First-principles data

We ran DFT-r2SCAN on the (101) surface of MgVO3 (Cmcm) and found that its surface energy is 0.9 J/m^2. When the (010) surface of monoclinic CdAuAg$_3$ (P2$_1$/m) is calculated with DFT-r2SCAN, the work function is 4.5 eV. We ran r2SCAN+rVV10 on Zr9Co7In14 (Fm-3m) and found that its highest magnetic moment on any atom is 1.77 μB, its μ_0M_s is 0.05 T, its magnitude of the spin polarisation P at the Fermi energy is 14 % and its lowest energy among non-FM spin configurations, referenced to FM is 9 meV per magnetic atom. We ran DFT-r2SCAN on trigonal TiAgLiF$_6$ (P$\bar{3}$1c) and found that its ε$_{elec}$ from r2SCAN is 2.68. We ran DFT-HSE06 on orthorhombic VY$_3$O$_6$ (Cmc2$_1$) and found that its computed smallest direct gap is 3.08 eV. We ran DFT-r2SCAN on rhombohedral PbMg$_{15}$B$_{144}$N$_{16}$ (R3m) and found that its total magnetic moment per atom is 0.0 μB/atom. When the neutral $\mathrm{V_{Y}}$ defect in orthorhombic Ir$_5$Y$_6$ (Immm) is calculated with DFT-r2SCAN, the change in total supercell magnetisation on introducing a vacancy is 0.00 μB. When the (0001) surface of rhombohedral Pd$_2$Te$_3$ (R$\bar{3}$m) is calculated with RPBE, the energy of oxygen adsorption with the revised Perdew–Burke–Ernzerhof (RPBE) functional is 1.959 eV, the adsorption energy of OOH calculated with the RPBE functional is 4.24 eV and the RPBE adsorption energy difference ΔE_O − ΔE_OOH is -2.28 eV. When Li as a dilute alloying solute in orthorhombic Nb$_{15}$LiN$_{16}$ (Fmm2) is calculated with DFT-r2SCAN, the impurity solution enthalpy is -0.80 eV, the dopant solution enthalpy ΔH$_{sol}$ at the solid solubility limit is 0.97 eV, the volume change per dopant atom is -2.9 Å^3 and the dopant–vacancy binding energy is 0.15 eV. We ran r2SCAN+U on Al2MoO6 (Pbcn) and found that its total magnetic moment per atom is 0.0 μB/atom. We ran RPBE on the (110) surface of orthorhombic AlCu$_9$Sr$_2$ (Cmmm) and found that its energy of hydrogen adsorption with the revised Perdew–Burke–Ernzerhof (RPBE) functional is -0.52 eV, its adsorption energy of OH calculated with the RPBE functional is -1.50 eV and its RPBE adsorption energy difference ΔE_H − ΔE_OH is 0.97 eV. We ran derived from HSE06, and from the study of self-trapping (r2SCAN, with the carrier's self-interaction removed), with any spin-orbit correction on orthorhombic Na$_3$PO$_4$ (Pmn2$_1$) and found that its computed energy gap, corrected for any spin-orbit coupling, minus the depth of the self-trapped hole (STH) state measured from the VBM is 3.43 eV. We ran DFT-r2SCAN on KAg2PS4 (I-42m) and found that its shallow-acceptor binding energy (hydrogenic effective-mass model) is 111.2 meV, its acceptor Bohr radius is 7.2 Å, its hydrogenic donor binding energy is 47.6 meV, its donor Bohr radius is 16.4 Å and its ε$_{static}$ (point-charge screening) is 9.3. When orthorhombic CrV$_{72}$Ge$_{23}$N$_{24}$ (Fmm2) is calculated with DFT-r2SCAN, the E$_{form}$ is -0.8 eV per atom. We ran r2SCAN+rVV10 on orthorhombic CuBiSe (Pnma) and found that its D$_{calc}$ is 7.53 g cm⁻³, its signed distance to the hull of all other phases (positive above) is 133 meV per atom, its energy of cohesion is 3.24 eV per atom and its electronic density of states at the Fermi level N(E$_F$) is 0.04 per eV per atom. When the (111) surface of cubic InW$_{31}$ (Fm$\bar{3}$m) is calculated with DFT-r2SCAN, the surface energy is 3.5 J/m^2. We ran DFT-HSE06 on ZrSiO4 (I41/amd) and found that its computed smallest direct gap is 6.73 eV and its bandgap calculated with spin–orbit coupling (SOC) is 6.45 eV. In experiments on it, the band gap is 6.5 eV (body-centred tetragonal, approximate). When tetragonal Mn$_2$Nd$_2$BaO$_7$ (I4/mmm) is calculated with DFT-r2SCAN, the E$_{form}$ is -3.0 eV per atom. When the (100) surface of cubic Al$_8$Fe$_5$ (I$\bar{4}$3m) is calculated with DFT-r2SCAN, the surface energy is 1.6 J/m^2. We ran r2SCAN+rVV10 on the (111) surface of L21 GaNi$_2$Sc (treated as non-magnetic) and found that its surface energy is 2.0 J/m^2. We ran r2SCAN+rVV10 on trigonal AlCuP$_2$Se$_6$ (P312) and found that its total magnetic moment per atom is 0.0 μB/atom. We ran r2SCAN+rVV10 on Ba2Mg3F10 (C2/m) and found that its shear modulus μ is 40 GPa and its Young's modulus E is 104 GPa. When rock-salt CaS is calculated with DFT-HSE06, the computed E$_g$ is 3.4 eV. In experiments on CaS (Fm-3m), the band gap is 4.4 eV (indirect). When orthorhombic GaZr$_2$Si (Amm2) is calculated with DFT-r2SCAN, the shear modulus μ is 88 GPa and the Young's modulus E is 216 GPa.